Computed values

bare Ru(0001) versus α-cristobalite SiO2(101) with 4.9 Cl per nm², initial uptake of RuO4 with no inhibitor, precursor at 10 Pa by transition-state theory on optB88-vdW//r2SCAN+rVV10 (no better than guessing on published processes) (remark: r2SCAN+rVV10 missed its lab check on sticking probabilities; first steps on ideal surfaces, not a film's selectivity; the limits are for a further step that takes 1 s or no time; this approach missed its lab check on selectivity; uptake on Ru(0001) may be too high) => lower limit of log10 of the uptake rate on Ru(0001) over that on chlorinated cristobalite (150 °C) 15.8, lower limit of log10 of the uptake rate on Ru(0001) over that on chlorinated cristobalite (250 °C) 13.6, lower limit of log10 of the uptake rate on Ru(0001) over that on chlorinated cristobalite (350 °C) 12.0, upper limit of log10 of the uptake rate on Ru(0001) over that on chlorinated cristobalite (150 °C) 19.3, upper limit of log10 of the uptake rate on Ru(0001) over that on chlorinated cristobalite (250 °C) 18.8, upper limit of log10 of the uptake rate on Ru(0001) over that on chlorinated cristobalite (350 °C) 18.3